Calculated properties

When CaTa2O6(110) in Pbcn is calculated with DFT (r2SCAN), the surface energy is 1.11 J m⁻². We ran Boltzmann equation in r²SCAN+U on Ba4Cu2Sc2O9 in Fmmm and found that its κC/(κP + κC) at T = 300 K (r2SCAN+U phonon BTE) is 14.27 % and its average frequency-normalised phonon broadening at 300 K from r2SCAN+U Boltzmann transport calculations is 3.79 %. We ran derived from perturbation theory for the dielectric response (r²SCAN) on Hg4MoO5 in P2/c and found that its in-plane birefringence Δn is 0.808. When YSF in Pnma (temperature: 300) is calculated with Boltzmann equation in PET-MAD, on a structure that the potential relaxed and DFT didn't, the relative weight of the Wigner coherence term in κ_lat at 300 K (BTE with an ML interatomic potential) is 7.62 %, the Γ_4ph/Γ_total of heat-carrying modes (300 K, BTE, ML potential) is 4.1 %, the phonon mean free path at 50% cumulative lattice thermal conductivity at 300 K (BTE, machine-learning potential) is 17.7 nm, the MLIP lattice thermal conductivity in the a direction at 300 K from the phonon BTE is 3.63 W/m-K, the MLIP-based phonon thermal conductivity in the b direction at 300 K from Boltzmann transport theory is 4.96 W/m-K and the MLIP-based BTE lattice thermal conductivity along c at 300 K is 2.34 W/m-K. We ran hybrid DFT (HSE06) on Al2Ge2S7 in Imm2 and found that its theoretical min. direct gap is 2.55 eV and its theoretical electronic band gap Eg with SOC included is 2.51 eV. We ran DFT-PBEsol on Zr2OsPtSb2 in P-4m2 and found that its mass density is 10.69 g cm⁻³ and its ΔE vs. competing phases is -77 meV per atom. We ran r²SCAN, intrinsic part, bands filled at 300 K on HfTa2C2 in R-3m and found that its r2SCAN spin Hall conductivity with spin polarization parallel to the spin current is 22 ħ/e S/cm and its spin-Hall conductivity (SHC) at the r²SCAN level is -841 ħ/e S/cm. We ran r²SCAN's bands fitted to HSE06's (with spin-orbit coupling) on GeAs3 in R-3m (temperature: 300, bands: hse06, doping: 20) and found that its band gap (+) or band overlap (−) of the band structure used, in HSE06 with SOC is -0.38 eV. When CrTiO3 in C2 (double counting: following, bands: r2scan, kelvin: 600, wavelength: 633) is calculated with r²SCAN+DMFT at 600 K with no U on the anions (remark: as a metal, which may be false), the paramagnetic band gap in the DMFT optical calculation is 0.0 eV, the 633 nm optical reflectivity within DMFT is 18 %, the α(633 nm) from DMFT is 16.9 per μm, the DMFT optical spectral weight below 0.5 eV relative to band theory is 52 %, the solar absorptance αs of the smooth metallic surface (DMFT) is 77 % and the T_vis of a 10 nm metal film from DMFT is 72 %. When rocksalt VC in Fm-3m is calculated with DFT (r2SCAN), the magnetization M is 0.00 Bohr magnetons per atom. When Cu3Zn2Ga in P-3m1 is calculated with DFT (r2SCAN), the mass density is 8.57 g cm⁻³, the ΔE vs. competing phases is 22 meV per atom, the cohesive energy per atom is 3.01 eV/atom and the Fermi-level density of states is 0.20 per eV per atom. When LuBi3O6 in P21/c is calculated with hybrid DFT (HSE06), the theoretical band gap is 3.42 eV. We ran r²SCAN+D4 on Mo2CF2 in P-3m1 and found that its magnetization M is 0.00 Bohr magnetons per atom. We ran r²SCAN+rVV10 on MgZnGe2As4 in P222_1 and found that its ΔHf is -0.27 eV/atom. When Li5Ni2Si2 in P-3m1 is calculated with DFT (r2SCAN) (remark: the magnetic order is undecided), the maximum on-site magnetic moment is 0.19 Bohr magnetons, the μ_0M_s is 0.00 T, the absolute spin polarisation at the Fermi level is 0.00 % and the energy advantage of parallel spin alignment over the best alternative arrangement is -3 meV per magnetic atom. When Nd3ScBi5(11-20) in P6_3/mcm is calculated with r²SCAN+rVV10, the work function is 3.70 eV. When CoCu7Ga8Al8 in F-43m is calculated with DFT (r2SCAN), the width of the energy window where the principal components of Re ε differ in sign is 0.00 eV, the chroma C* is 10, the lightness L* is 76, the CIELAB red–green component is 9, the color coordinate b* is -5 and the smallest principal plasma frequency ħω_p is 6.88 eV. When Mg4ZnO5 in I4/m is calculated with DFT (r2SCAN), the theoretical min. direct gap is 4.78 eV. When BaY2Au2ZnSb4 in I-42d is calculated with DFT (r2SCAN), the volume per atom is 26.1 Å^3/atom. We ran DFT (r2SCAN) on Fe7Ru2Si9 in P-3m1 and found that its incompressibility is 268 GPa. When Cu3Ag3PbSn3Si6P12 in R3m is calculated with DFT (r2SCAN), the volume per atom is 19.3 Å^3/atom. When CsKSb in P6_3/mmc is calculated with r²SCAN+rVV10, the mass density is 4.00 g cm⁻³, the ΔE vs. competing phases is 26 meV per atom and the cohesive energy per atom is 2.08 eV/atom. We ran DFT (r2SCAN) on TiSnO3(0001) in P6_322 and found that its ionization energy is 5.09 eV. When TaC in R-3m is calculated with DFT (r2SCAN), the mass density is 13.98 g cm⁻³, the ΔE vs. competing phases is 158 meV per atom, the cohesive energy per atom is 8.32 eV/atom and the Fermi-level density of states is 0.37 per eV per atom. In experiments on TaC (Fm-3m), the density is 14.48 g/cm³ (theoretical density). In experiments on TaC (NaCl type, Fm-3m), the cohesive energy is 8.46 eV per atom. When ScAg8As in Cmcm is calculated with DFT (r2SCAN), the incompressibility is 98 GPa. When Be16BC7 in Fm-3m (compare: mixture) is calculated with BEEF-vdW against the same mixture relaxed again, the reaction energy for formation from competing phases with the BEEF-vdW functional is 36 meV per atom. When LiBi3S5 in C2/m is calculated with r²SCAN+rVV10, the magnetization M is 0.00 Bohr magnetons per atom. We ran r²SCAN+U on BaNi7Al4Ti2O18 in P-1 and found that its mass density is 5.33 g cm⁻³ and its ΔE vs. competing phases is 54 meV per atom. We ran DFT-PBEsol on TiTaRu2(211) in Fm-3m and found that its work function is 4.04 eV. When BeSiO3(021) in Cc is calculated with DFT (r2SCAN) (remark: may be polar), the surface energy is 1.36 J m⁻². When AgZnAuSiTe4 in I-4 is calculated with hybrid DFT (HSE06), the ΔHf is -0.26 eV/atom. We ran r²SCAN, for the best-conducting or the mean polarisation on MgCu2Sn in Fm-3m (remark: above a zero of ε1 at 1.12 eV that is too damped to count) and found that its lowest plasmon energy (best-conducting or mean polarization) is 13.33 eV.